DD-r²SCAN run on monoclinic hafnia, Rh_i center, lowest-energy structure taken separately for each charge (remark: the supercell may bias an open shell's anisotropy; not checked against measurements) finished: dΔE_f/dε for (001) in-plane biaxial strain (positive in tension), q = +2, εF = 0 at the VBM = -133 meV/%, strain derivative of the defect formation energy under uniaxial tension along [100], charge state +2, Fermi level at the VBM = -18 meV/%
DD-r²SCAN run on hafnon (hafnium silicate), B_Si–Ti_Hf, lowest-energy structure taken separately for each charge (remark: the pair may not be bound; the supercell may bias an open shell's anisotropy; not checked against measurements) finished: dΔE_f/dε for (001) in-plane biaxial strain (positive in tension), q = -3, εF = 0 at the VBM = -36 meV/%, lowest slope of formation energy vs. tensile strain among defect orientations, uniaxial stress along [100], charge -3, Fermi level at the valence band maximum = -38 meV/%, max. dE_f/dε over orientations (uniaxial stress ∥ [100], tensile ε > 0, q = -3, EF = E_VBM) = 5 meV/%
r2SCAN run on sinoite (disilicon dinitride oxide), Al_Si–Al_Si, lowest-energy structure taken separately for each charge (remark: the supercell may bias an open shell's anisotropy; not checked against measurements) finished: dΔE_f/dε for (001) in-plane biaxial strain (positive in tension), q = -1, εF = 0 at the VBM = -211 meV/%, strain derivative of the defect formation energy under uniaxial tension along [100], charge state -1, Fermi level at the VBM = -119 meV/%
r2SCAN run on alpha-quartz SiO2 (P3221), Hf on Si's site next to N on O's site, in its lowest form at each charge (remark: the supercell may bias an open shell's anisotropy; depends on the cell's size; not checked against measurements) finished: dΔE_f/dε for (001) in-plane biaxial strain (positive in tension), q = +2, εF = 0 at the VBM = -65 meV/%, lowest slope of formation energy vs. tensile strain among defect orientations, uniaxial stress along [100], charge +2, Fermi level at the valence band maximum = -121 meV/%, max. dE_f/dε over orientations (uniaxial stress ∥ [100], tensile ε > 0, q = +2, EF = E_VBM) = 74 meV/%
r2SCAN run on monoclinic zirconium dioxide (P2_1/c), N_O–Y_Zr, lowest-energy structure taken separately for each charge (remark: the supercell may bias an open shell's anisotropy; not checked against measurements) finished: dΔE_f/dε for (001) in-plane biaxial strain (positive in tension), q = +1, εF = 0 at the VBM = -161 meV/%, strain derivative of the defect formation energy under uniaxial tension along [100], charge state +1, Fermi level at the VBM = -77 meV/%
DD-r²SCAN run on alpha-aluminum oxide (R-3c), La_Al–La_Al, lowest-energy structure taken separately for each charge (remark: the supercell may bias an open shell's anisotropy; not checked against measurements) finished: dΔE_f/dε for (001) in-plane biaxial strain (positive in tension), q = +1, εF = 0 at the VBM = -1148 meV/%, lowest slope of formation energy vs. tensile strain among defect orientations, uniaxial stress along [100], charge +1, Fermi level at the valence band maximum = -464 meV/%, max. dE_f/dε over orientations (uniaxial stress ∥ [100], tensile ε > 0, q = +1, EF = E_VBM) = -369 meV/%
HSEsol run on beta-gallium(III) oxide, Ca_Ga–Cl_O, lowest-energy structure taken separately for each charge (remark: the supercell may bias an open shell's anisotropy; not checked against measurements) finished: dΔE_f/dε for (001) in-plane biaxial strain (positive in tension), q = +2, εF = 0 at the VBM = -343 meV/%, strain derivative of the defect formation energy under uniaxial tension along [100], charge state +2, Fermi level at the VBM = -71 meV/%
r2SCAN run on MgO (Fm-3m), Ga on Mg's site next to Ti on Mg's site, in its lowest form at each charge (remark: the supercell may bias an open shell's anisotropy; not checked against measurements) finished: (dE_f/dε_∥)_min over orientations, (001) biaxial strain, tension positive, q = +1, EF = E_VBM = -61 meV/%, biaxial strain coefficient of the defect formation energy ((001) plane, tensile positive), highest value over all orientations, charge state +1, Fermi energy at the valence-band edge = -45 meV/%, lowest slope of formation energy vs. tensile strain among defect orientations, uniaxial stress along [110], charge +1, Fermi level at the valence band maximum = -43 meV/%, max. dE_f/dε over orientations (uniaxial stress ∥ [110], tensile ε > 0, q = +1, EF = E_VBM) = -14 meV/%
HSE06 run on cubic yttria (Ia-3), Ge_Y–Hf_Y, lowest-energy structure taken separately for each charge (remark: the supercell may bias an open shell's anisotropy; not checked against measurements) finished: (dE_f/dε_∥)_min over orientations, (001) biaxial strain, tension positive, q = -1, EF = E_VBM = -73 meV/%, biaxial strain coefficient of the defect formation energy ((001) plane, tensile positive), highest value over all orientations, charge state -1, Fermi energy at the valence-band edge = 48 meV/%, lowest slope of formation energy vs. tensile strain among defect orientations, uniaxial stress along [110], charge -1, Fermi level at the valence band maximum = -53 meV/%, max. dE_f/dε over orientations (uniaxial stress ∥ [110], tensile ε > 0, q = -1, EF = E_VBM) = 63 meV/%
HSE06 run on rutile tin dioxide, F_O–Zn_Sn, lowest-energy structure taken separately for each charge (remark: the supercell may bias an open shell's anisotropy; not checked against measurements) finished: slope of the defect formation energy versus biaxial strain in the (001) plane (tensile positive) for charge state 0 = -57 meV/%, strain derivative of the defect formation energy under uniaxial tension along [100], charge state 0 = -12 meV/%